Computed values

AgInSnS₄ (Imma); r2SCAN+rVV10; calculated min. direct gap: 1.04 eV
ditungsten nitride (P6₃/mmc); r²SCAN; bulk modulus K: 375 GPa
HfRhSn (P6̄2c); r²SCAN; E_form: -0.8 eV per atom
titanium trisulfide (P2₁/m); r2SCAN+D4; density: 3.20 g/cm^3; decomposition energy ΔEd (compound minus competing phases): -21 meV per atom [lab value: density 3.25 g/cm³ (x-ray)]
HfCd (P4/nmm); r²SCAN; E_form: -0.1 eV per atom
Ba₇Ti₂Nb₄O₂₁ (R3̄m); r²SCAN; density: 6.14 g/cm^3; decomposition energy ΔEd (compound minus competing phases): 1 meV per atom; E_coh: 6.47 eV per atom
Zr5TiN6 (C2/m); r²SCAN; magnetic moment: 0.0 Bohr magnetons per atom
LaMnSbO₆ (P312); r2SCAN+U; shear modulus: 61 GPa; Young's modulus (Y): 161 GPa
pyrite-type magnesium ditelluride, temperature: 300; Boltzmann equation in PET-MAD, on a structure that the potential relaxed and DFT didn't; direction-averaged lattice thermal conductivity at 300 K from the phonon BTE with a machine-learning interatomic potential: 4.76 W/m·K; lattice thermal conductivity (LTC) along the highest-LTC direction, MLFF-based BTE, 300 K: 4.76 W/m·K; smallest eigenvalue of κ_lat (ML potential, phonon BTE, T = 300 K): 4.76 W/m·K; κph anisotropy ratio (max/min, 300 K, MLFF + BTE): 1.00; κL,avg (300 K, isotopically pure, BTE, MLIP): 5.33 W/m·K; MLIP-predicted mean relative line width of the phonon modes at 300 K from the Peierls-Boltzmann equation: 1.50 %
Cu₂CdSiTe₂Se₂ (Fmm2); HSE06; calculated band gap Eg: 1.2 eV
ordered Ta₀.₅Nb₀.₅C (C2/m), (311̄) surface; r²SCAN; work function Φ: 3.6 eV
AgCuAl₂S₄ (I4̄2m); r2SCAN+rVV10; average volume per atom: 19 Å^3/atom
Ca₃Fe₂Zr₂SiO₁₂ (I4₁/acd); r²SCAN; shear modulus: 64 GPa; Young's modulus (Y): 165 GPa
KCu₄Se₃ (P4/mmm); PBEsol; average volume per atom: 19 Å^3/atom
Mg₃Fe₄V₆O₂₄ (P1̄); r2SCANh; magnetic moment: 0.0 Bohr magnetons per atom
UIr2Si2 (I4/mmm), (112) surface; r²SCAN; work function Φ: 4.1 eV
elpasolite K₂NaCrF₆; r2SCAN+U (remark: the magnetic order is undecided); magnetic moment: 0.3 Bohr magnetons per atom
NbSi (Pnma), (211) surface; r²SCAN; work function Φ: 4.2 eV
phi-Mn₃Al₁₀; r²SCAN; average volume per atom: 15 Å^3/atom
Ba₃Al₂P₄ (Pnma); HSEsol; calculated band gap Eg: 1.9 eV
Mg₃₀CrVO₃₂ (P4/mmm); r2SCAN+U; bulk modulus K: 166 GPa
lutetium tellurate (P4₂/mnm); r2SCAN with independent particles and HSE06's gap; V-number: 43.5; polarization anisotropy of the absorption onset: 0.35 eV; independent-particle electronic dielectric constant: 3.67; theoretical maximum solar cell efficiency for a film 500 nm thick: 0.0 %; abs. coeff. (589 nm): 0.00 per μm
WC-type ZrSe (P-6m2); r²SCAN; density: 7.03 g/cm^3; decomposition energy ΔEd (compound minus competing phases): -143 meV per atom; D(EF): 0.08 per eV per atom
Sc₃InSe₆ (R3); HSE06; calculated min. direct gap: 2.22 eV
ZnSiAsP (Cc), temperature: 300, mass of: P, mass: 74.9; Boltzmann equation in r2SCAN, with P's mass set to 74.9; share of κ_lat due to interband phonon tunnelling at 300 K (r2SCAN, Boltzmann equation, mass substitution on one element): 0.51 %; relative weight of four-phonon processes in the scattering of heat-conducting phonons at 300 K after changing the mass of one atomic species (r2SCAN Boltzmann transport): 7.8 %; phonon MFP at 50% κL accumulation at 300 K from the r2SCAN BTE with the atomic mass of one element modified: 267.9 nm; lattice thermal conductivity along the a axis at 300 K from the Boltzmann transport equation in r2SCAN with the atomic mass of one element changed: 24.80 W/m·K; κL along b at 300 K (r2SCAN, phonon BTE, modified mass for one element): 23.77 W/m·K; κL along c at 300 K (r2SCAN BTE, mass of one atomic species changed): 24.71 W/m·K
Zr₂Se (P6₃/mmc), (101̄0) surface; r²SCAN; surface energy per unit area: 1.5 J/m²
AlGeSe (R3̄m), gap: G0W0, wavelength: 193, period: 100, width: 30, height: 150; Meep, on r2SCAN with the gap of G₀W₀@r2SCAN; WGP extinction ratio at 193 nm: 24.2 dB; wire-grid transmittance T at λ = 193 nm: 35 %
La₃IrO₇ (Cmcm); r²SCAN; E_form: -2.9 eV per atom
Nd₄Cu₂O₇ (C2/m); the Bethe-Salpeter equation for an X-ray absorption spectrum (on r2SCAN's bands) (remark: at one of O's 4 sites); σ_abs at the first O K-edge XAS peak (BSE): 2.05 Mb
Pb₃GeO₈ (Immm); HSE06; calculated min. direct gap: 0.46 eV
polar orthorhombic zirconium oxide; PBE0; E_form: -3.6 eV per atom [lab value: ZrO2 (phase not stated): formation enthalpy -1090 kJ/mol (298 K)]
AgInTeS (I2₁2₁2₁); HSE06; calculated band gap Eg: 1.2 eV